DFT results

With GGA-PBEsol, we obtain for InB4Sb5 [Cm, No. 8] an average volume per atom of 20.3 Å³/atom.
With PET-OMAD-S (machine-learned potential), we obtain for GeSi5 [Cm] (-1.2% biaxial strain in the (001) plane) an average volume per atom of 21.6 Å³/atom.